{"formula": "AuCr4V5", "sg": "P4/mmm, no. 123", "xc": "DFT (r2SCAN)", "elastic stiffness C11 [GPa]": 240, "elastic stiffness C12 [GPa]": 58.5, "elastic stiffness C13 [GPa]": 94.8, "elastic stiffness C33 [GPa]": 242, "elastic stiffness C44 [GPa]": 40.3, "elastic stiffness C66 [GPa]": 54.7}
{"formula": "Ni2SrBaO6", "sg": "P-6m2, no. 187", "xc": "r2SCAN+U", "first-neighbor distance r(Ni–O) [Å]": 1.86, "first-neighbor distance r(Ba–O) [Å]": 2.77, "first-neighbor distance r(Sr–O) [Å]": 2.77}